Simulation summary

compound & space group & system & functional & remark & result \\
\hline
trigonal Cu2 O4 Sc1 Y1 (11-20) surface & P-3m1, trigonal & t_film = 6.7 Å & MACE-MPA-0+D3(BJ) (machine-learned potential) & - & surface energy γ 1.17 J m⁻² \\
rhombohedral Al1 Fe3 Ga1 (10-11) surface & R-3m, rhombohedral & t_film = 12.5 Å & r2SCAN meta-GGA & doubtful & workfunction 4.36 eV \\
Bi2Te3-type indium sesquitelluride & - & - & MS1 & - & density of electronic states g(E) within roughly 0.4 eV on either side of the Fermi level 0.336 states/eV per atom \\
trigonal ordered In0.5Ga0.5Se0.5Te0.5 & P3m1, trigonal & two-dimensional structure, thickness of 3 layers & r²SCAN+D3(BJ) & doubtful & E_vac − E_CBM 5.14 eV \\
trigonal ordered Hf0.5Zr0.5S1.5Te0.5 & P-3m1, trigonal & bromine substituting for sulfur (site 3 of 3), 1 of 18 replaced & r²SCAN+D3(BJ) & - & substitution energy E_sub 0.34 eV \\
cubic Ba2 Fe1 Hf1 O6 & Fm-3m, cubic & neutral hafnium antisite on the barium site, 30-site supercell & r²SCAN+rVV10 & - & density of electronic states g(E) within roughly 0.4 eV on either side of the Fermi level 0.072 states/eV per atom; spin polarisation near the Fermi level 99.01 %; net μ_spin per cell 14 Bohr magnetons; maximum atom-resolved spin moment 4.001 Bohr magnetons \\
Pd6Cu2Ge & C2/m & Ga substituting for Ge, 1 in 4 & r2SCAN meta-GGA & - & density of electronic states g(E) within roughly 0.4 eV on either side of the Fermi level 0.530 states/eV per atom \\
La2YSb2 & P4/mbm & - & MN15-L & - & density of electronic states g(E) within roughly 0.4 eV on either side of the Fermi level 0.882 states/eV per atom \\
monoclinic Pt3Si & - & gold substituting for silicon, 1 of 8 replaced & r2SCAN meta-GGA & - & lattice constant a 7.812 Å; b 7.818 Å; cell parameter along the c axis 5.432 Å; mean dopant-site bond length (CN = 6) 2.696 Å; relative variation of the volume per atom 0.958 % \\
PdAg2 & Pnma & (001) surface, 18.1 Å film & DFT (PBEsol) & - & surface energy γ 1.27 J m⁻² \\
cubic silver tetracyanoborate & P-43m, cubic & aluminum substituting for nitrogen, 1 of 16 replaced & r2SCAN meta-GGA & - & substitution energy E_sub 3.91 eV \\
HfSe3 & - & neutral Hf vacancy in a sheet, 32-atom cell, Hf-rich & HSE06 hybrid DFT & doubtful: it includes the strain energy of another functional's geometry & energy of formation 7.81 eV \\
tetragonal tetraberyllium boride & P4/nmm, tetragonal & neutral boron antisite on the beryllium site (11-fold site), 40-site supercell & DFT-LDA & - & density of electronic states g(E) within roughly 0.4 eV on either side of the Fermi level 0.094 states/eV per atom \\
monoclinic O4 Y2 Zn1 & C2/m, monoclinic & cadmium substituting for zinc, 1 of 4 replaced & DD-RSH-CAM & - & calculated largest spacing between adjacent energy levels near the Fermi level 5.697 eV; calculated highest occupied to lowest unoccupied eigenvalue gap 5.697 eV \\
monoclinic Al6 Cu1 Ru1 & P2/m, monoclinic & - & r²SCAN+rVV10 & - & density of electronic states g(E) within roughly 0.4 eV on either side of the Fermi level 0.394 states/eV per atom \\
cubic In2 La6 N1 O1 & Fm-3m, cubic & germanium substituting for indium, 1 of 8 replaced & r2SCAN meta-GGA & - & lattice constant a 10.19 Å; mean dopant-site bond length (CN = 12) 3.556 Å; relative variation of the volume per atom -0.865 % \\
orthorhombic Fe1 O3 Sr2 & Immm, orthorhombic & neutral iron vacancy defect, 30-site supercell, all Δμ = 0 relative to the elemental phases & DFT (PBEsol) & doubtful: the cell isn't fully relaxed & energy of formation 0.05 eV \\
tetragonal Au1 Pd2 Zn1 & P4/mmm, tetragonal & neutral gold antisite on the zinc site, 32-site supercell, all Δμ = 0 relative to the elemental phases & r2SCAN meta-GGA & - & energy of formation 1.28 eV \\
orthorhombic Cd2 Mg1 S1 Te2 (010) surface & Imm2, orthorhombic & t_film = 19.9 Å & TM & - & calculated electronic band gap 1.48 eV \\
ZrNbGa & I4/mmm & (100) surface, 7.6 Å film & HSE06 hybrid DFT & - & calculated electronic band gap 0.00 eV \\
ε-dititanium nitride & - & hafnium substituting for titanium, 25% Hf-doped & r2SCAN meta-GGA & - & lattice constant a 5.041 Å; cell parameter along the c axis 3.085 Å; mean dopant-site bond length (CN = 3) 2.207 Å; relative variation of the volume per atom 6.397 % \\
hexagonal Al3 Ir1 Y2 & P63/mmc, hexagonal & lanthanum substituting for yttrium, 1 of 12 replaced & r2SCAN meta-GGA & - & density of electronic states g(E) within roughly 0.4 eV on either side of the Fermi level 0.515 states/eV per atom \\
rhombohedral Cd6 Hg1 Se1 Te6 & R3m, rhombohedral & - & HSE06 hybrid DFT & - & calculated largest spacing between adjacent energy levels near the Fermi level 0.876 eV; calculated highest occupied to lowest unoccupied eigenvalue gap 0.876 eV \\
orthorhombic Ga5 Ti3 & Pmmm, orthorhombic & tungsten substituting for titanium (next to 8 Ga and 4 Ti), 1 of 12 replaced & HSE06 hybrid DFT & - & density of electronic states g(E) within roughly 0.4 eV on either side of the Fermi level 0.315 states/eV per atom \\